| formula | space group | system | method | work function [eV] |
|---|---|---|---|---|
| CuTa | R-3m | (11-20) facet, 9.8 Å film | DFT (PBE) | 3.8 |